Simulation summary

Formula, Space group, System, Theory, Remark, Result
barium hydroxybromide (Ba(OH)Br), Pnma, "(101) surface plane, Br-terminated, with H beneath, from the bulk band edges", r²SCAN, -, EA 1.28 eV
BaSbO2Cl, Cmcm, "point defect Cl_O, in the growth environment that most promotes this defect", r²SCAN with HSE06 band edges, -, midgap formation energy 2.37 eV
In2AlAs3, I-4m2, As on Al's site, r²SCAN+rVV10 with HSE06 band edges, -, number of unpaired electrons in the +2 charge state 0.00; number of unpaired electrons in the +1 charge state 1; number of unpaired electrons in the 0 charge state 0.00
Ba3(CO3)Cl4, Pnma, "(011) surface, ending in 2 Cl over Ba, from the bulk band edges", r²SCAN, -, EA 1.37 eV
CaB4S7, Pmn21, "La on Ca's site, in the growth that favours it most", r²SCAN with HSE06 band edges, further charges may be stable, "formation energy (charge +1, Fermi level at VBM) -1.53 eV; formation energy (charge -1, Fermi level at VBM) 3.96 eV"
Zr2MnPd, P4/mmm, "point defect V_Zr^{0}, at the Zr-rich extreme", r²SCAN, -, formation energy of the unrelaxed defect 2.64 eV; change in total magnetic moment 3.2 μ_B
La2CuGe6, Amm2, "(113) surface plane, CuGe3-terminated, with 2 La beneath and, on the other side, terminated by 3 Ge, with 2 La beneath", r²SCAN, -, average surface energy of the two slab faces 0.77 J/m²; mean direction-averaged surface stress (tensile positive) 0.4 N/m
Ga2SeS, P-3m1, -, r²SCAN+rVV10, -, E_exf 15.4 meV/Å^2; E_exf per atom 45 meV atom⁻¹; vacuum level shift ΔE_vac across the layer 0.21 eV; layer thickness z_max − z_min from atomic coordinates 4.66 Å
gallium vanadate (GaVO4), I-4, "(100) surface plane, O-terminated, with O and GaV beneath", r²SCAN, -, E_surf 0.66 J/m²
Cd0.939Pb0.061Te, F-43m, configurationally random alloy, r²SCAN+rVV10, -, ΔE_mix 7.2 meV atom⁻¹; Ω (regular solution model) 0.254 eV per shared site; calculated density 5.82 g/cc; V/V_Vegard − 1 -0.8 %
SrPdSi3, I4mm, "(101) surface, ending in Sr over Si", r²SCAN, -, work function Φ 2.08 eV
KLaTe2, R-3m, La vacancy, r²SCAN+rVV10 with HSE06 band edges, further charges may be stable, (+3/+2) thermodynamic transition level above the valence band edge 0.16 eV; (+3/+2) thermodynamic transition level below the conduction band edge 2.05 eV; (+2/+1) thermodynamic transition level above the valence band edge 0.40 eV; (+2/+1) thermodynamic transition level below the conduction band edge 1.80 eV; (+1/-2) thermodynamic transition level above the valence band edge 0.90 eV; (+1/-2) thermodynamic transition level below the conduction band edge 1.30 eV
K2CaSn2S4, C2/m, -, r²SCAN+rVV10, -, monolayer ionization energy 4.82 eV; electron affinity (EA) of a single layer 2.29 eV; layer thickness z_max − z_min from atomic coordinates 5.89 Å; interlayer d-spacing of the bulk 8.15 Å; closest atomic contact between neighboring layers 3.23 Å
monoclinic hafnia, -, Lu_Hf–F_O complex, HSE06, -, complex binding energy (isolated defects minus complex) for (F_O-Lu_Hf)^{+1} formed from F_O^{+1} + Lu_Hf^{0} 0.24 eV; complex binding energy (isolated defects minus complex) for (F_O-Lu_Hf)^{0} formed from F_O^{+1} + Lu_Hf^{-1} 0.50 eV; complex binding energy (isolated defects minus complex) for (F_O-Lu_Hf)^{-1} formed from F_O^{0} + Lu_Hf^{-1} 0.38 eV
MgMnSi2O6, C2/c, "(110) surface, ending in O over Mn, from the bulk band edges", HSE06, -, ionization energy 7.09 eV
3C-gallium phosphide, -, Te_P–N_P complex, HSE06, the host may rearrange around N_P–Te_P(-1), metastable (0/-1) thermodynamic transition level above the valence band edge 1.83 eV; metastable (0/-1) thermodynamic transition level below the conduction band edge 0.41 eV